compound; space group; case; functional; result
Ca2Hf7O16; R-3; -; HSE06; computed E_gap 5.98 eV
Sm3Mg4Ge4; Immm, #71; no spin; r2SCAN; K0 65 GPa
BaSe3; P-42_1m, #113; -; r2SCAN+rVV10, harmonic; "r2SCAN minimum phonon frequency ω_min over cell-doubling modes (< 0 if imaginary) 33 cm-1; r2SCAN maximum zone-center phonon frequency without the nonanalytic correction 253 cm-1; r2SCAN-calculated lowest optical vibrational frequency at Γ (minus sign for imaginary modes) 63 cm-1; mean vibrational frequency from the r²SCAN functional 117 cm-1; r2SCAN-calculated energy of zero-point motion 21.8 meV atom⁻¹; upper-to-lower edge frequency ratio of the lowest phonon band gap from dispersion-corrected r2SCAN (1 if no gap) 1.633"
thortveitite (Sc2Si2O7); C2/m; -; HSE06; "high-frequency dielectric constant ε∞ 3.16; lowest optical phonon frequency at Γ 144 cm-1; highest zone-centre vibrational frequency including the LO shift 1232 cm-1"
Dy2Fe14Al3(12-32) surface; R-3m, #166; -; r2SCAN; surface energy per unit area 1.95 J m⁻²
NpRu6Al5; Cmmm, #65; -; r2SCAN; atomic volume 14.2 Å³ per atom
Sc2Zn3; Cmcm, #63; -; r2SCAN; computed E_gap 0.00 eV
Magnéli phase V4O7; -; -; r2SCAN; "G 88 GPa; E-modulus 232 GPa"